Calculated properties

Calculations on monoclinic Y4Te3SeF4 [Cm] with r2SCAN meta-GGA (remark: doubtful) yield a static dielectric constant κ of 20.
Calculations on MgHgZnSe3 [Cm] with DFT (PBEsol) (remark: doubtful) yield a static dielectric constant κ of 12.
With DFT (PBEsol), we obtain for tetragonal BeScAlSe4 [I-4] (fixed BeGaAlSe4 cell) a static dielectric constant κ of 10.
Calculations on monoclinic Rb2AuCuSe2 [C2/m] with DFT (PBEsol) yield a static dielectric constant κ of 9.
With r2SCAN meta-GGA, we obtain for Cu2ZnHfS4 [I-42m] (+0.8% biaxial strain in the (001) plane) a static dielectric constant κ of 10.
With DFT (PBEsol), we obtain for Cs2Ac2SeS3 [Pm] (+1.6% uniaxial strain along [100]) a static dielectric constant κ of 13.
Calculations on Li2PtH6 [Fm-3m] (+3.6% biaxial strain in the (001) plane) with r2SCAN meta-GGA yield a static dielectric constant κ of 16.
Calculations on monoclinic Cs2Al2As2S [C2/m] (fixed Cs2Al2P2S cell) with DFT (PBEsol) yield a static dielectric constant κ of 11.
With r2SCAN meta-GGA, we obtain for rhombohedral Ba2CaZn3O3S3 [R3] (under biaxial strain of -4.5% in the (0001) plane, other dimensions fixed) a static dielectric constant κ of 10.
With DFT (PBEsol), we obtain for rhombohedral KRhSe2 [R3m] (remark: doubtful) a static dielectric constant κ of 14.
Calculations on orthorhombic ordered BeCdS0.5Te1.5 [Pmm2] with DFT (PBEsol) (remark: doubtful) yield a static dielectric constant κ of 11.
With DFT (PBEsol), we obtain for rhombohedral ordered In0.2Sc0.2Al0.6N [R3m] (under uniaxial strain of -2.4% in the [0001] direction) a static dielectric constant κ of 11.
With r²SCAN+D3(BJ), we obtain for t-ZrO2 ([100], [001] shear strain component = +1.5%) a static dielectric constant κ of 48. As measured, unstrained ZrO2 (tetragonal, P42/nmc) has a static permittivity of 26 (ceramic, 298 K, at 100 kHz).
With r2SCAN meta-GGA, we obtain for orthorhombic Mg2CdSe2Te [Cmc21] a static dielectric constant κ of 8.
Calculations on Na2TlNbO4 [I-42m] with GAM yield a static dielectric constant κ of 26.
With r2SCAN meta-GGA, we obtain for Zn3SeTeS [Cc] a static dielectric constant κ of 10.